First-principles data

ordered AlP0.5As0.5 (space group R3m), under biaxial strain of +2.25% in the (0001) plane, other dimensions fixed / SCAN / computed energy gap: 1.79 eV
Cd7S4Te3 (space group R3m) / HISS / computed energy gap: 0.93 eV
Sc2AgIn (space group Fm-3m) / HISS / computed energy gap: 0.00 eV
Sr2Cr3As2O2 (space group I-4m2), under 12 GPa / r2SCAN meta-GGA / computed energy gap: 0.00 eV
Zn2AlGaP2O2 (space group Pc) / HSE06 hybrid DFT / computed energy gap: 2.13 eV
NaGaH4 (space group F-43m) / HISS / computed energy gap: 6.06 eV
In2S2Te (space group I4_1md) / LAK / computed energy gap: 2.22 eV
ordered Ge0.25Sn0.625Si0.125 (space group Cmm2), -1.5% isotropic strain within the (001) plane / MS2 / computed energy gap: 0.00 eV
MnInCd (space group Pmmm), lattice parameters set to MnInAl values / HSE06 hybrid DFT / computed energy gap: 0.00 eV
TlGaSe2 (space group Pmn2_1) / DFT (PBEsol) / computed energy gap: 0.28 eV; vs expt.: TlGaSe2 (C2/c): band gap 1.93 eV (indirect)
Pb3GeO (space group Imma) / HSE06 hybrid DFT / computed energy gap: 0.00 eV
SrMgZn5 (space group I-4m2) / HSE06 hybrid DFT / computed energy gap: 0.00 eV
GaAlAsSb (space group P3m1) / DFT (PBEsol) / computed energy gap: 0.25 eV
Pt2ZrTiS4Se4 (space group C2/m) / HISS / computed energy gap: 1.06 eV
Pt3In (space group P6_3/mmc) / HISS / computed energy gap: 0.00 eV; vs expt.: Pt3In (Cu3Au type, Pm-3m): band gap 0 eV (a metal, no gap)
K6Au4BrCl (space group I4/mmm) / HSE06 hybrid DFT / computed energy gap: 0.48 eV
VP2 (space group C2/m), lattice parameters set to WP2 values / HSE06 hybrid DFT / computed energy gap: 0.00 eV
TaIr2Ga (space group I4/mmm) / HSE12s / computed energy gap: 0.00 eV
YSc2GaN4 (space group Cmmm), under biaxial strain of -2.4% in the (001) plane, other dimensions fixed / optB86b-vdW / computed energy gap: 0.35 eV
As2Se3 (space group C2/m), -3% [100] uniaxial strain / r2SCAN+rVV10 / computed energy gap: 0.63 eV; vs expt.: unstrained As2Se3 (amorphous): optical gap 1.76 eV (298 K, Tauc gap)
Mg2SnO4 (space group C2/m) / WC / computed energy gap: 2.51 eV
2H-CuAlO2 (space group P6_3/mmc) / DD-RSH-CAM / computed energy gap: 4.25 eV
Ba2IrZnN (space group P4/mmm), -2% [110] uniaxial strain / rev-vdW-DF2 / computed energy gap: 0.00 eV
ordered SnS0.5Se0.5 (space group I4_1/amd), lattice parameters set to Pb2SSe values / SCAN / computed energy gap: 0.00 eV